First-principles data

crystal  symmetry  functional  remark  highest phonon wavenumber at q = 0 (without LO–TO splitting) [cm⁻¹]
trigonal ordered Mg$_{1.5}$Hg$_{0.5}$MnTe$_{3}$  P3m1  HSE06  not the ground state; without LO-TO splitting  276